InGa₄As₅ (R3m) by PET-OMat-S (machine-learned potential) -> formation energy -0.29 eV/atom